Simulation summary

a V_N–F pair near the HfO2/GaN(0001) heterointerface (1.5 Å deep in GaN, interface 1, Ga-face (0001) GaN/HfO2) was studied in DFT-HSE06 (remark: one site in one model; the defect moves or rebonds away from this site; includes a wider rearrangement of the stack; not checked against measurements), where its passivation energy referenced to molecular F2 (negative = exothermic, EF at mid-gap of GaN) equals -3.10 eV and its defect passivation reaction energy from HF evolving 1/2 H2, exothermic negative, EF at midgap of GaN equals -0.20 eV.
Within DFT-r2SCAN, complex of one oxygen vacancy and 2 fluorine atoms near the m-HfO2(001)/a-SiO2 interface (m-HfO2 side of interface 1, defect-interface separation 2.5 Å) (remark: one site in one model; not checked against measurements) is found to have a passivation reaction energy (negative if exothermic) exchanging atoms with F2 molecules (Fermi level at mid-gap of monoclinic HfO2) of -9.03 eV and a passivation reaction energy (negative if exothermic) from 2 HF, releasing H2 (Fermi level at mid-gap of monoclinic HfO2) of -3.40 eV.
nitrogen on the oxygen site with added fluorine near the interface of a-SiO2 on a-InGaZnO4 (in the amorphous InGaZnO4, 3.0 Å away from interface 1) was studied in HISS (remark: one site in one model; includes a wider rearrangement of the stack; an unsure charge correction; its depth differs with its charge; not checked against measurements), where its defect passivation energy, F2 molecule reference, mid-gap Fermi level of amorphous InGaZnO4 (negative = energy released) equals -2.32 eV and its passivation energy relative to HF less 1/2 H2, EF at midgap of amorphous InGaZnO4 (negative if exothermic) equals 0.72 eV.
Within DFT-HSE06, an interfacial N dangling bond backed by three Ga, with F added, in SiO2 on the polar faces of GaN (1.1 Å deep in GaN, interface 2, N-face (000-1) GaN/SiO2) (remark: one site in one model; the site was built around H, so may be tight; a lower structure may be missing; not checked against measurements) is found to have a passivation energy referenced to molecular F2 (negative = exothermic, EF at mid-gap of GaN) of -1.45 eV and a defect passivation reaction energy from HF evolving 1/2 H2, exothermic negative, EF at midgap of GaN of 1.46 eV.
Within HISS, an O vacancy with added 2 F near the interface of SiO2 on the polar faces of 4H-SiC (2.6 Å into a-SiO2 from interface 1 (a-SiO2 on Si-face (0001) 4H-SiC)) (remark: one site in one model; not checked against measurements) is found to have a passivation reaction energy Er w.r.t. F2 molecules, with the Fermi energy at the centre of the 4H-SiC band gap (negative values exothermic) of -9.10 eV and a passivation reaction energy (negative if exothermic) from 2 HF, releasing H2 (Fermi level at mid-gap of 4H-SiC) of -3.02 eV.
Within DFT-HSE06, the Ge dangling bond backed by Si_2Ge, with added F, in the interface region of SiO2 on a strain-relaxed Si0.5Ge0.5(001) substrate (1.4 Å from interface 1 on the Si0.5Ge0.5 side) (remark: one site in one model; the site was built around H, so may be tight; a lower structure may be missing; not checked against measurements) is found to have a passivation energy referenced to molecular F2 (negative = exothermic, EF at mid-gap of Si0.5Ge0.5) of -3.74 eV and a defect passivation reaction energy from HF evolving 1/2 H2, exothermic negative, EF at midgap of Si0.5Ge0.5 of -0.83 eV.
Within DFT-r2SCAN, a Ge dangling bond (backed by three Ge) with added F near the interface of GeO2 on Ge(001) (1.4 Å into the Ge from interface 2) (remark: one site in one model; the site was built around H, so may be tight; a lower structure may be missing; not checked against measurements) is found to have a passivation reaction energy referenced to molecular F2 (EF at Ge mid-gap, negative = exothermic) of -3.23 eV and a ΔE_pass (from HF, 1/2 H2 released, EF at Ge midgap, negative if exothermic) of -0.42 eV.
Within HISS, an interfacial N dangling bond backed by three Ga, with F added, in SiO2 on the polar faces of Al0.25Ga0.75N (1.1 Å deep in Al0.25Ga0.75N, interface 2, N-face (000-1) Al0.25Ga0.75N/SiO2) (remark: one site in one model; the site was built around H, so may be tight; a lower structure may be missing; not checked against measurements) is found to have a passivation energy referenced to molecular F2 (negative = exothermic, EF at mid-gap of Al0.25Ga0.75N) of -1.18 eV and a defect passivation reaction energy from HF evolving 1/2 H2, exothermic negative, EF at midgap of Al0.25Ga0.75N of 1.86 eV.
an O-vacancy–F complex near the SiO2/Si0.75Ge0.25(110) interface (Si0.75Ge0.25 strained to Si) (in the amorphous SiO2, 0.3 Å away from interface 1) was studied in DFT-r2SCAN (remark: one site in one model; not checked against measurements), where its passivation energy referenced to molecular F2 (negative = exothermic, EF at mid-gap of Si0.75Ge0.25) equals -3.32 eV and its defect passivation reaction energy from HF evolving 1/2 H2, exothermic negative, EF at midgap of Si0.75Ge0.25 equals -0.50 eV.